Simulation summary

NiAg2Mn2O6 (space group R3), at 2 GPa by GW (G₀W₀@HSE06) => calculated VBM–CBM gap 3.36 eV
Co3Cu2AgSb6 (space group R-3) by r2SCAN => calculated VBM–CBM gap 0.00 eV